Q: What does r²SCAN+rVV10 give for hexagonal praseodymium sesquioxide?
A: The E$_{f}$ is -3.64 eV per atom.
Measurements on Pr2O3 (P-3m1) find a formation enthalpy of -432.5 kcal/mol (hexagonal, 298 K).